Compound; Space group; Functional; Largest magnetic moment from the spin density integrated over an atomic sphere [μ_B]; Altermagnetic stabilisation energy, min E_other − min E_AM [meV per magnetic atom]
La2CoGeO6; P21/c; r²SCAN+U; 2.60; -1.6